First-principles data

| Crystal | Symmetry | Case | Functional | Remark | Result |
|---|---|---|---|---|---|
| monoclinic HfO2 | P21/c | Ba on Hf's site, charge -1, spin 1/2, about C1 symmetry, nucleus: O with 2 Hf at 2.00 to 2.06 Å, 1 O at 2.04 Å and 1 Ba at 2.45 Å, 2.04 Å from the atom with the most spin | r2SCAN on HSE06 geometries | this charge is never the stable one; in a test radical the isotropic part was over 25% off the all-electron value | ¹⁷O isotropic hyperfine coupling constant -84.1 MHz; ¹⁷O anisotropic hfi parameter (A∥ − a)/2 -71.3 MHz |
| corundum (Al2O3) | - | Pd_Al defect, charge 0, spin 1/2, about C1 symmetry, nucleus: O with 3 Al at 1.80 to 1.92 Å and 1 Pd at 2.10 Å, 2.1 Å from the atom with the most spin | PBEsol on HSE06 geometries | - | ¹⁷O isotropic hyperfine coupling constant -71.9 MHz; ¹⁷O anisotropic hfi parameter (A∥ − a)/2 -24.4 MHz; ¹⁷O quadrupole coupling constant 2.46 MHz; net spin within the atom's Voronoi cell 0.146 electrons |
| rutile (O2Ti) | - | (Al_Ti + Mg_Ti) complex, charge 0, spin 1/2, about C1 symmetry, nucleus: O with 1 O at 1.33 Å, 1 Al at 1.94 Å, 1 Mg at 2.29 Å and 1 Ti at 2.63 Å, 1.33 Å from the atom with the most spin | r2SCAN on HSE06 geometries | a lower, rearranged state exists; in a test radical the isotropic part was over 25% off the all-electron value | ¹⁷O isotropic hyperfine coupling constant -57.5 MHz; ¹⁷O anisotropic hfi parameter (A∥ − a)/2 -72.8 MHz |
| HfO4Zr | Pc | (N_O + Ta_Hf) complex, polar orthorhombic phase, Hf and Zr in alternate (001) planes, charge +1, spin 1/2, on the O site with 2 Hf and 1 Zr at a mean 2.11 Å, about C1 symmetry, nucleus: O with 1 Ta at 2.15 Å, 2 Zr at 2.17 to 2.31 Å, 1 Hf at 2.18 Å and 1 O at 2.46 Å, 2.63 Å from the atom with the most spin | r2SCAN on HSE06 geometries | this charge is never the stable one; in a test radical the isotropic part was over 25% off the all-electron value | ¹⁷O isotropic hyperfine coupling constant -20.6 MHz; ¹⁷O anisotropic hfi parameter (A∥ − a)/2 -7.95 MHz |